{"formula": "gaseous MoO2(OH)", "case": "name: hydroxodioxomolybdenum", "xc": "ωB97M-V//ωB97X-D3(BJ)", "remark": "not checked against measurements", "vertical ionization energy [eV]": 9.35, "adiabatic ionisation potential (AIP) [eV]": 9.05, "EA_vert [eV]": 1.75, "EA (adiabatic) [eV]": 1.98, "anion vertical electron detachment energy (VEDE) [eV]": 2.11}
{"formula": "regular C-C bond with added O near the interface of SiO2 on the polar faces of 4H-SiC (model 4)", "case": "1.1 Å into the 4H-SiC from interface 1, the Si face, (0001), of 4H-SiC against SiO2", "xc": "r2SCAN", "remark": "one site in one model; a metastable level in HSE06; the passivant doesn't stay bonded at the defect; the defect moves or rebonds away from this site; includes a wider rearrangement of the stack; the same calculation in HSE06 missed its lab check", "(+2/+1) charge transition level above the VBM of 4H-SiC [eV]": 0.60, "(+1/0) charge transition level above the VBM of 4H-SiC [eV]": 0.41}
{"formula": "free pair of neutral gallium and palladium atoms", "case": "lowest electronic state found", "xc": "scalar-relativistic r2SCAN", "highest occupied molecular orbital energy at a separation of 0.3 Å [eV]": -1.54, "highest occupied molecular orbital energy at a separation of 0.35 Å [eV]": -5.81, "highest occupied molecular orbital energy at a separation of 0.4 Å [eV]": -6.21, "highest occupied molecular orbital energy at a separation of 0.45 Å [eV]": -5.27, "highest occupied molecular orbital energy at a separation of 0.5 Å [eV]": -4.94, "highest occupied molecular orbital energy at a separation of 0.6 Å [eV]": -3.68}
{"formula": "amorphous Si3N4, surface groups: 4.3 NH2/nm² + 4.3 NH/nm²", "case": "bis(acetylacetonato)dioxomolybdenum adsorbed, 2.33 nm² cell, gas at 10 Pa", "xc": "transition-state theory on rev-vdW-DF2//r2SCAN+rVV10", "remark": "not checked against measurements; one patch of a glass that a learned potential made; the slab has a lower form", "log₁₀ of the equilibrium fractional surface coverage of the undissociated molecule at 250 °C, reactions excluded": -6.6}
{"formula": "free-standing (001) slab of nonpolar orthorhombic (Pbcn) HfO2 with 4 cation layers", "case": "indexed on a 4.9 × 5.7 × 5.2 Å cell, bare", "xc": "r2SCAN+rVV10", "remark": "not checked against measurements", "mean cation–O bond length for 2-coordinate O at the surface [angstrom]": 1.96, "mean Bader charge of 2-coordinate oxygen at the surface [e]": -1.26, "mean cation–O bond length for 3-coordinate O at the surface [angstrom]": 2.13, "mean Bader charge of 3-coordinate oxygen at the surface [e]": -1.36}
{"formula": "orthorhombic CoTaB2", "sg": "Pnma", "case": "r2SCAN structure, axes b < a < c", "xc": "r2SCAN + Boltzmann transport with a constant mean free path", "remark": "this method missed its lab check; a component's sign depends on the scattering that is assumed; the bands' parts of the mean Hall coefficient nearly cancel, so unequal scattering could change even its sign", "ordinary low-field Hall coefficient R_H for B ∥ a at 295 K (negative for electrons) [×10⁻¹⁰ m³/C]": 10.8, "ordinary Hall coefficient R_0 at 295 K in a weak field parallel to b (negative for electron-like carriers) [×10⁻¹⁰ m³/C]": 4.08, "R_H (ordinary, B → 0, B ∥ c, T = 295 K, negative if electron-like) [×10⁻¹⁰ m³/C]": 0.561, "orientationally averaged weak-field ordinary Hall coefficient at 295 K [×10⁻¹⁰ m³/C]": 5.16}
{"formula": "gas-phase reaction [Sn(OEt)2]2 → 2 Sn(OEt)2", "xc": "a collision-limit estimate on CCSD(T)//PBE0-D3(BJ)", "remark": "not checked against measurements", "log10 of an upper bound on the high-pressure rate constant in s⁻¹ at 200 °C": 0.6, "log10 of an upper bound on the high-pressure rate constant in s⁻¹ at 300 °C": 4.0, "log10 of an upper bound on the high-pressure rate constant in s⁻¹ at 400 °C": 6.3}
{"formula": "bare α-Al2O3(0001)", "case": "F atom (bonded to S, and to Al of the surface) of intact adsorbed SF6, coverage 0.73 per nm²", "xc": "PBEsol ΔSCF on r2SCAN+rVV10 geometries", "remark": "not checked against measurements; less sure, as electrons probably drifted into a level that the hole pulls down", "F 1s CLS vs. S-bonded F in gas-phase SF6 [eV]": -0.51}
{"formula": "an N vacancy near the interface of Si2N2O on Si(001)", "case": "0.4 Å into the amorphous Si2N2O from interface 1, total charge +1, reaction: among the atoms of the N vacancy + H2, a step that breaks Si-Si and H-H and forms Si-H, Si-H and Si-H", "xc": "HSE06", "remark": "one path at one site in one model; a more direct path may be much lower; the H2 is bound to the site; not checked against measurements", "E_TS − E_IS [eV]": 0.03, "activation energy for the reverse reaction, E_a,r [eV]": 1.86}
{"formula": "4H-SiC", "case": "N_i–N_i, 4H polytype, charge -2, Cs symmetry, local vibrational mode: the 3rd highest of 6 found about its light atoms, shared by the defect's N and N", "xc": "PBEsol at r2SCAN's lattice", "remark": "further local modes may be missing", "harmonic wavenumber ν̃ [cm⁻¹]": 1022}
{"formula": "wurtzite ZnO containing 66.7 at.% magnesium relative to total cations", "case": "(0001) film at +2% biaxial strain, one quasi-random Mg32Zn16O48 cell, uniform polarization reversal through the layered hexagonal structure", "xc": "PBEsol", "remark": "not checked against measurements", "barrier height for polarization switching [meV per formula unit]": 37.7, "end-point energy difference of the switching path (final minus initial) at fixed dopant arrangement [meV per formula unit]": -0.3}
{"formula": "rutile SnO2", "case": "Ge_Sn", "xc": "r2SCAN", "net atomic charge of Ge from Bader analysis, defect charge state 0 [e]": 2.53}
{"formula": "acetic acid adsorbed on bare rutile TiO2(110)", "case": "coverage 0.87 per nm², intact", "xc": "r2SCAN+rVV10", "remark": "at best metastable, as a reacted form is lower in r2SCAN+rVV10", "shortest O(adsorbate)-Ti(surface) bond length [angstrom]": 2.04, "closest H···O hydrogen-bonding contact from adsorbate O-H to the acceptor O [angstrom]": 1.46, "largest change in O-H bond length on adsorption [angstrom]": 0.078, "largest change in C-O bond length on adsorption [angstrom]": -0.070, "largest C-C bond length change upon adsorption [angstrom]": -0.006}
{"formula": "diamond cubic Si", "sg": "Fd-3m", "case": "Vac_Si–S_Si, charge -1, spin 1/2, about Cs symmetry, nucleus: Si with 4 Si at 2.36 to 2.37 Å, 4.06 Å from the atom with the most spin, mean of 2 alike", "xc": "HSE06", "remark": "sensitive to the k-mesh; rough, as it's sensitive to the k-mesh; the isotropic part lacks core polarization", "²⁹Si Fermi contact term [MHz]": -16.8, "²⁹Si anisotropic hyperfine parameter b (with A∥ = a + 2b) [MHz]": -2.16}
{"formula": "Ru(10-10) with one Ru atom 3.0 Å below the surface replaced by Sn", "xc": "r2SCAN+rVV10 on rescaled rev-vdW-DF2 geometries", "remark": "the same calculation in rev-vdW-DF2 missed its lab check on pure metals", "substitution energy referenced to solid α-Sn and solid Ru [eV]": 0.91, "segregation energy E_seg with respect to the same type of site at a depth of 4.6 Å (negative if this site is favoured) [eV]": 0.16}
{"formula": "amorphous InGaZnO4 with a low mass density of 4.75 g cm⁻³", "case": "Zn atom (bonded to 4 O; 2.88 Å from the defect) at interstitial H (charge -1; as H on metal; nearest metals In at 1.9 Å, In at 2.1 Å, In at 2.8 Å, In at 2.8 Å and Zn at 2.9 Å)", "xc": "r2SCAN", "remark": "not checked against measurements; a learned potential made the glass; the structure isn't a minimum in HSE06; usually not the lowest form at this charge; without the cell's charged background, about 0.2 eV higher per unit of positive charge; with the core hole its sign may differ", "initial-state ΔBE(Zn 1s) vs. the Zn mean in the defect-free film [eV]": -0.09, "Zn 1s binding energy shift in the initial-state approximation, relative to the same atom without the defect [eV]": -0.25}
{"formula": "N on O's site in amorphous In-Ga oxide (In:Ga = 3:1)", "case": "at an O site originally bonded to Ga at 1.89 Å, Ga at 1.98 Å, In at 2.15 Å, In at 2.45 Å, Fermi level at the conduction band minimum, against ½N2 and ½O2", "xc": "DD-PBE0", "remark": "a learned potential made the glass; not checked against measurements, and a related check on crystals missed; a single hole may be bound too weakly; one site in one model", "defect formation energy E^f[X^q] for q = 0 [eV]": 4.77}
{"formula": "non-crystalline In–Ga–Zn oxide with [In]:[Ga]:[Zn] = 1:1:4", "case": "In atom (bonded to 5 O; 2.58 Å from the defect) at interstitial H (charge -1; as a hydroxyl; nearest metals Ga at 2.5 Å, In at 2.5 Å, In at 2.6 Å, In at 2.7 Å and Zn at 2.8 Å)", "xc": "LAK on r2SCAN geometries", "remark": "such values missed their lab check, which had only other elements; a learned potential made the glass; it may ionize in a larger cell; metals trap two of the electrons, and in HSE06 such forms are almost never as stable as charge +1; includes a lasting rearrangement of the glass", "C_Q(¹¹⁵In) [MHz]": 159}
{"formula": "the gas-phase dissociative ionization e⁻ + SiF3(OEt) → SiF3⁺ + OEt + 2 e⁻", "xc": "r2SCAN-D4//ωB97X-D3(BJ)", "remark": "not checked against measurements; a structure keeps a stray imaginary mode", "thermochemical threshold at 0 K [eV]": 14.29}
{"formula": "Ir(cyclo-C(CHCH3)CHCHCHCH)* → Ir* + cyclo-C(CHCH3)CHCHCHCH* on Ir(111)", "xc": "rev-vdW-DF2", "remark": "this method missed its lab check", "energy barrier for the surface reaction from the adsorbed initial state [eV]": 1.17}
{"formula": "reaction Rh(cod)(Cp)* → Rh(cyclo[CCHCHCHCH])(cod)* + H* on Rh(211)", "case": "cod: 1,5-cyclooctadiene", "xc": "RPBE//rev-vdW-DF2", "transition-state energy referenced to the vapor-phase reactant [eV]": 0.66}
{"formula": "gaseous MoCl(PMe3)2", "case": "name: chlorobis(trimethylphosphine)molybdenum", "xc": "ωB97M-V//ωB97X-D3(BJ)", "electronic energy of the S = 5/2 state relative to the S = 3/2 state [eV]": 0.20, "electronic energy difference E(doublet) − E(quartet) [eV]": 0.58}
{"formula": "gas-phase reaction MnCp(CO)2(PEt3) → MnCp(CO)(PEt3) + CO", "xc": "PBE0-D3(BJ)", "d_reactant(Mn-C), leaving ligand [angstrom]": 1.754, "overall Wiberg-Mayer bond order between the leaving ligand and the rest of the complex": 1.11, "relaxed force constant of the bond that breaks [N/m]": 364, "Bader charge of the leaving ligand in the reactant [e]": -0.34, "D_e to unrelaxed fragments [kJ mol⁻¹]": 248}
{"formula": "SiO2(101) (α-cristobalite, single SiOH: 4.9 nm⁻²)", "case": "Cl atom (in AlCl2; bonded to Al; accepting an H bond from O; one of 2 alike) of the adsorbed product of the step O-H* + AlCl3 → O-AlCl2* + HCl, coverage 0.61 per nm²", "xc": "r2SCAN on r2SCAN+rVV10 geometries", "remark": "the product may have lower forms", "ground-state QTAIM charge of Cl [e]": -0.80, "Bader charge of Cl with the core hole (hole charge included) [e]": 0.04, "increase in the adsorbate's Bader electron population with the core hole (an overestimate of the charge transfer)": 0.11, "peak-to-peak variation of the initial-state chlorine 2p3/2 shift among like atoms [eV]": 0.09}